Crystal; Symmetry; Case; Method; Remark; Surface formation energy with respect to the bulk and H2 molecules [J/m2]
4H-Ge; -; (0001) facet, H-passivated thin film, t = 13.3 Å; MACE-MPA-0 (machine-learned potential); -; 0.295
Si; -; (111) facet, H-passivated thin film, t = 18.9 Å; RPBE; -; 0.029
zinc-blende CSn; -; (110) facet, H-passivated thin film, t = 5.3 Å; PBE+D3; doubtful: it includes the strain energy of another functional's geometry; -0.118
GeSi; Imm2; (100) facet, H-passivated thin film, t = 5.9 Å; PET-OMat-S (machine-learned potential); -; 0.160
3C-SiC; F-43m; (110) surface, 4.6 Å film, hydrogen-capped; DFT-PBE; -; -0.095
GeSi2; C2/m; (001) surface, 11.5 Å film, hydrogen-capped; DFT-PBE; -; 0.193
SnGe; Pmna; (100) surface, 4.3 Å film, hydrogen-capped; DFT-r2SCAN; -; 0.352
SnGe3; P3m1; (11-20) surface, 4.2 Å film, hydrogen-capped; DFT-PBE; -; 0.309